Calculated properties

| Crystal | Symmetry | Functional | Bulk elastic modulus [GPa] |
|---|---|---|---|
| BaTaSbO6 | P-31c | DFT (r2SCAN) | 94 |
| α-Cu(H<sub>2</sub>PO<sub>2</sub>)<sub>2</sub> | - | r2SCAN+rVV10 | 23 |
| Sr<sub>2</sub>GeS<sub>4</sub> | Ama2 | r2SCAN+rVV10 | 40 |
| BaCaMg2Rh | P4/mmm | DFT (r2SCAN) | 36 |
| Mn<sub>2</sub>P<sub>4</sub>O<sub>13</sub> | P2<sub>1</sub>/c | r2SCAN+U | 52 |
| Li2CdSnS4 | Pmn21 | DFT (r2SCAN) | 39 |
| Lu<sub>4</sub>(Te<sub>4</sub>O<sub>10</sub>)(SO<sub>4</sub>)<sub>4</sub> | P-1 | DFT (r2SCAN) | 31 |
| Ta<sub>4</sub>Co<sub>3</sub> | P6/mmm | DFT (r2SCAN) | 216 |
| La<sub>2</sub>Ir<sub>4</sub>Ga<sub>3</sub>Al | P-4m2 | DFT (r2SCAN) | 143 |
| La<sub>3</sub>Bi<sub>2</sub>Te | P-3m1 | r2SCAN+rVV10 | 56 |
| HfTe<sub>5</sub> | Cmcm | r2SCAN+rVV10 | 25 |
| VW6Cr | Cmmm | DFT (r2SCAN) | 298 |